Calculated properties

formula  space group  case  method  remark  result
F_O in amorphous In-Ga-Zn-O (In:Ga:Zn = 2:3:1)  -  at an O site originally bonded to Ga at 1.86 Å, Zn at 2.05 Å, In at 2.10 Å, In at 2.30 Å  HISS  a learned potential made the glass; not checked against measurements; one site in one model  Fermi level, counted upwards from the conduction band minimum, at which the ion takes two electrons and parts into a neutral O vacancy and a distant ion (charge +1) 0.34 eV
hexagonal GaN  -  Al-Li pair (AlGa–LiGa), charge -2, atom: Li with 4 N at 2.03 to 2.05 Å, part of the defect  PBEsol ΔSCF on r2SCAN geometries  such values missed their lab check, which had only other elements  Li 1s core-level shift with respect to Li_Ga in the -2 charge state 0.08 eV
Pt3Ti  Pm-3m, #221  brittle cleavage parallel to the (111) crystallographic plane, L12 structure, cut between atomic planes 2.26 Å apart, with Pt and Ti outermost on both sides  DFT-r2SCAN  -  decohesion stress at 1.05 Å opening without atomic relaxation 21.3 GPa; decohesion stress at 1.4 Å opening without atomic relaxation 12.9 GPa; decohesion stress at 1.9 Å opening without atomic relaxation 5.57 GPa; decohesion stress at 2.6 Å opening without atomic relaxation 1.92 GPa; decohesion stress at 3.6 Å opening without atomic relaxation 0.41 GPa
SiF3I* → SiF3* + I* on Si-terminated ZrSi2(021) (c < a < b)  -  -  RPBE//rev-vdW-DF2  the saddle is mainly another motion than the bond's breaking  E_a,app (from the gas-phase reactant) 0.46 eV
hydroxylated (-111) surface of monoclinic ZrO2 with 4.5 bridging OH groups per nm²  -  F atom (bonded to C; one of 3 alike) of intact adsorbed CF3COOH, coverage 0.75 per nm²  HSE06 ΔSCF on r2SCAN+rVV10 geometries  its lab check passed, but had no case like this; at best metastable, as a reacted form is lower; a bond of the surface opens  F 1s binding energy (referenced to the vacuum level of the adsorbate-free surface, calibrated to one measured line) 692.68 eV
Si(CH3)F2–OSiH3 + H3O⁺(aq) (Si–O acid hydrolysis, low-k OSG cluster model)  -  3 further explicit waters, etchant at 1 mol/L, associative path  DLPNO-CCSD(T)/CBS//B3LYP-D4 plus ωB97M-V/SMD solvation  this method missed its lab check; in ωB97M-V/SMD it lies below a neighboring minimum, so is no barrier from that side; probably too high, as the hydronium must stay beside the bond  G(TS1) − G(separated reactants) for Si–O formation at 25 °C 88.0 kJ mol⁻¹; ΔG(TS3, Si–O cleavage + H transfer) vs. separated reactants at 25 °C 92.4 kJ mol⁻¹
hexagonal InN  -  Mo substituting for In (MoIn), charge +3, no free-carrier scattering, 1e20 defects/cm³, averaged over directions  HSE06 (partly with r2SCAN force constants) + T-matrix and Boltzmann transport  the same calculation in r2SCAN missed its lab check on dopants that give free carriers; the change in the bonds probably reaches beyond the atoms calculated; from a small supercell, whose images affect the defect strongly  lattice thermal conductivity κ_L at room temperature in the mass-only approximation for defect scattering 121 W m⁻¹ K⁻¹
SiC  F-43m, #216  in uniaxial strain normal to (100), lateral lattice held  RPBE  -  σ_true (tension, ε = 1.2%) 4.48 GPa; σ_true (tension, ε = 3%) 11.1 GPa; σ_true (tension, ε = 6%) 21.6 GPa; σ_true (tension, ε = 9%) 31.6 GPa; σ_true (tension, ε = 12%) 41.0 GPa; σ_true (tension, ε = 15%) 49.7 GPa
gas-phase dissociative electron attachment e⁻ + MnCpF → MnCp + F⁻  -  -  CCSD(T)//ωB97X-D3(BJ)  not checked against measurements  minimum energy thermochemically required for the reaction at 0 K 2.13 eV
initially clean monoclinic WO3(001) with 1.8 O per nm² each replaced by 2 F  -  1.08 nm² cell  r2SCAN+rVV10  -  mean net atomic charge (Bader) of added F with 1 W neighbors -0.61 e; d(F-W), mean for added F bonded to 1 W 1.866 Å
aqueous [GeF(OH)2]⁻  -  trigonal pyramidal, singlet  B3LYP-D4/C-PCM with no outer waters  -  Ge-F distance 1.914 Å; minimum Ge–OH bond distance 1.887 Å; longest Ge–O(hydroxo) distance 1.902 Å
atomic nickel adsorbed on a freestanding buckled honeycomb monolayer of antimony  -  -  r2SCAN+rVV10  not checked against measurements  defect formation energy in the neutral charge state, with the Ni chemical potential set by fcc Ni 0.94 eV
gas-phase dissociative ionization e⁻ + SeMe(NiPr2) → Se(NiPr2)⁺ + CH3 + 2 e⁻  -  -  r2SCAN-D4//ωB97X-D3(BJ)  not checked against measurements  minimum energy thermochemically required for the reaction at 0 K 9.16 eV
Si0.5Ge0.5(100) 2×1 with a single Cl bonded to each dimer atom  -  etch step (*Si)SiCl3 + Cl(g) → *Si• + SiCl4(g) (Cl• breaking the last Si-Si back bond; once the site has reacted with 2 Cl2), at a site where one Si atom starts bonded to Cl at 2.05, Cl at 2.06, Cl at 2.06, Si at 2.46 Å, 1.22 nm² cell  HSE06-D3(BJ)//r2SCAN+rVV10  this method missed its lab check on barriers; includes the strain of a crowded layer; one random arrangement of the alloy; semilocal DFT tends to lower or remove radicals' barriers; without the halogen atom's spin-orbit coupling  transition-state energy relative to the separated reactants 0.25 eV
intermediate of the gas-phase ligand exchange Rh(MeCp)(chd) + AlCl3 → Rh(chd)Cl + Al(MeCp)Cl2  -  singlet, with both the old and the new bonds; chd: 1,3-cyclohexadiene  ωB97M-V//ωB97X-D3(BJ)  not checked against measurements  enthalpy change from the free reactants at 298 K -43.6 kJ mol⁻¹
low-cristobalite SiO2(101) (single-silanol coverage: 4.9 nm⁻²)  -  band of the bend of CH bonded to two C and Ru (mixed with the C-C stretch of CH bonded to two C and Ru; the highest in wavenumber of 5 such; 2 modes per cell) at the reacting site before the step O-Ru(C5H5)* + H2O + H2O → O-Ru(OH)* + CpH + H2O (earlier: RuCp2 binds at O-H and loses Cp as CpH), 1.6 nm² cell  r2SCAN+rVV10  such values missed their lab check in r2SCAN+rVV10  harmonic freq. (intensity-weighted avg.) 1413 cm⁻¹; harmonic wavenumber with deuterium substituted for hydrogen 1293 cm⁻¹
clean Mo(110)  -  band of the Si-Cl stretch of Cl bonded to Si (mixed with the symmetric Mo-Si stretch of Si bonded to Cl and three Mo; one mode per cell) at the reacting site before the step SiH2Cl* → SiH2* + Cl* (earlier: SiH2Cl2 dissociates at its bond to Cl), 1.1 nm² cell  DFT-PBEsol  not checked against measurements  infrared intensity per cell for polarization perpendicular to the surface 70 km/mol
O-precovered Ru(0001) (0.25 ML, hcp sites, 2×2)  -  C atom (in C13H17HfO; bonded to H, 2 C and Hf; one of 8 alike) of reacted Hf(MeCp)2Me(OMe) (split into C13H17HfO (on O) and CH3 (on Ru)), coverage 0.57 per nm²  PBEsol ΔSCF on r2SCAN+rVV10 geometries  not checked against measurements; other products may be lower; a charge-transfer final state, so the main line may lie higher  core-level C 1s binding-energy shift (relative to C bonded to H, 2 C and Hf in gaseous Hf(MeCp)2Me(OMe), a mean over 8 such atoms, after adding the adsorbate-free surface's work function) 0.00 eV
gas-phase silylation reaction HfI4 + Si2Cl6 → Hf(SiCl3)I3 + SiCl3I  -  -  ωB97M-V//ωB97X-D3(BJ)  -  transmission coefficient κ (Eckart tunneling, highest TS, 100 °C) 1; transmission coefficient κ (Eckart tunneling, highest TS, 200 °C) 1; transmission coefficient κ (Eckart tunneling, highest TS, 300 °C) 1; transmission coefficient κ (Eckart tunneling, highest TS, 400 °C) 1
reaction Sc(acac)3* → Sc(CH3C(O)CHC(CH2)O)(acac)2* + H* on Al/Sc-terminated Al3Sc(111) precovered with 15.3 Al per nm²  -  2.03 nm² cell, acac: acetylacetonate  r2SCAN+rVV10//rev-vdW-DF2  the same calculation in rev-vdW-DF2 missed its lab check on clean surfaces' barriers; the surface itself rearranges; an adsorbed state may be short-lived; the layer rearranges into a higher form than its reference, and a lower one may exist  reaction barrier measured from the adsorbed reactant 1.10 eV
breaking of the Ge-O bond by HCl(aq) in germanium silicate modeled as the cluster GeF3-OSi(OH)3  -  3 further explicit waters, etchant at 1 mol/L, its parts already together, associative path  PBE0-D3(BJ)/SMD//B3LYP-D4  this method missed its lab check; the change with temperature is unreliable  log10(k_Eyring/s⁻¹) per bond at 80 °C with 1 mol/L pre-associated etchant 8.8
reactant complex of the gas-phase oxidative addition Ru(Me-amd)2(CO) + CH3OH → RuH(Me-amd)2(CH3O)(CO)  -  singlet; Me-amd: N,N'-dimethylacetamidinate  r2SCAN-D4//ωB97X-D3(BJ)  not checked against measurements  enthalpy change from the free reactants at 298 K -80.9 kJ mol⁻¹
amorphous ZrO2 on amorphous Al2O3  -  Zr atom (bonded to 6 O at 2.04 to 2.31 Å; 2.5 Å from the defect's centre; 4.1 Å into the amorphous ZrO2 from the interface) at an O vacancy (charge +2; 5.6 Å into the amorphous ZrO2 from the interface) in a stack  PBEsol ΔSCF on HSE06 geometries  atoms' shifts narrowly missed their lab check; one small model of the interface; includes a wider rearrangement of the stack  Zr 3d binding energy shift with respect to the same atom without the defect 0.14 eV; initial-state term of ΔE_B(Zr 3d) relative to the same atom in the defect-free model 0.09 eV; final-state component of the Zr 3d CLS vs. the same atom in the defect-free cell 0.05 eV
H-terminated Si(111) (one H per surface Si atom)  -  etch step (*Si)3SiBr + H2O(g) → (*Si)2SiBr(OH) + *SiH (H2O breaking the Si-Si back bond), 1.15 nm² cell  RPBE//r2SCAN+rVV10  not checked against measurements  pre-reaction adsorption energy (negative = favorable) 0.02 eV; energy of reaction (infinitely separated reactants to product) 0.75 eV
thermal ALD of Ti5Si3 on Si/Ti-terminated Ti5Si3(0001) from Ti(CH3CH(CH3)O)4, then Si2Cl6, then H2  -  doses: 10 Pa for 2 s then 100 Pa for 10 s then 100 Pa for 10 s, with 5 s purges  a mean-field microkinetic model on rev-vdW-DF2 (worse than guessing on published processes)  this model missed its lab check; the model has no sink for the precursor's carbon, so any that stays limits growth; some by-products' volatility is assumed; etching; that may be false, as this functional puts deposition too far uphill; the amount may depend on the film's assumed reach  net Si atom uptake per ALD cycle at 400 °C -5.6 atoms/nm²; net Ti atom uptake per ALD cycle at 400 °C -9.4 atoms/nm²
amorphous phase of In-Ga-Zn-O with 3:2:1 cation stoichiometry  -  H atom (neighbours Zn at 1.85 Å (which has 3 O), In at 1.90 Å (4 O); nearest O at 2.71 and 2.71 Å) at an O vacancy holding one H (charge +1; as H on metal; the missing O was bonded to 1 In, 1 Ga and 2 Zn; nearest metals In at 2.0 Å, Zn at 2.1 Å, Zn at 2.3 Å, Ga at 2.5 Å and In at 3.6 Å)  DFT-r2SCAN  such values missed their lab check, which had only other elements; a learned potential made the glass; includes a lasting rearrangement of the glass  NQCC C_Q for ²H 0.042 MHz; EFG asymmetry parameter η 0.23
Au substituting for Ni in amorphous Ni60Nb40  -  mean over sites  DFT-r2SCAN  not checked against measurements; a learned potential made the glass; only 2 sites gave a value; sites were chosen for an easy hop of the host's atom  binding energy to a neighboring Ni vacancy (positive = attractive) 0.29 eV; vacancy-mediated migration barrier into an adjacent Ni vacancy 0.21 eV
monoclinic (P21/c) HfO2 with Y on 6.25% of the cation sites and compensating vacancies on 1.56% of the O sites  -  clamped to the polar phase's (111) plane at +3% biaxial strain, in its own lowest orientation, one quasi-random Hf30Y2O63 cell  DFT (LDA)  not checked against measurements  energy referenced to the polar Pca21 film -46.5 meV per formula unit
bixbyite In2O3  Ia-3  Te on O's site, net spin 0 μB at charge +4 and 1 μB at charge +3  DFT-HSE06  it has rearranged away from the named sites; one charge is never the lowest (negative U); the host also self-traps holes; such energies were too low in their lab check  E_em for hole capture at q = +3 (vertical, if radiative) 0.80 eV
CH3OH(ad) on a Rh(111) slab preloaded with 1.9 C5H4Et groups per nm²  -  1.57 nm² cell  optB88-vdW//rev-vdW-DF2  the same calculation in rev-vdW-DF2 missed its lab check on clean surfaces; the clean surface's cell may differ in width; it binds differently on the clean surface  change in E_ads with respect to the pristine surface (positive = less strongly bound) 0.01 eV
ScF3(100) at its fivefold site  -  reaction ScI2* + F* → Sc vacancy + ScFI2(g) at a top Sc atom (originally bonded to 5 F), 1.62 nm² cell  r2SCAN+rVV10  not checked against measurements; a state may be metastable; includes a rearrangement of the surface; the vacancy's form may be peculiar to r2SCAN+rVV10  energy required for desorption of the etch product 5.66 eV
Si2CN4  Aea2, #41  Cd substituting for C (CdC)  DFT-r2SCAN  -  closest cadmium–nitrogen distance, charge state +3 2.31 Å; Cd dopant offset from the lattice site at q = +3 2.46 Å; closest cadmium–nitrogen distance, charge state +2 2.37 Å; Cd dopant offset from the lattice site at q = +2 1.95 Å; closest cadmium–silicon distance, charge state 0 2.67 Å; Cd dopant offset from the lattice site at q = 0 0.43 Å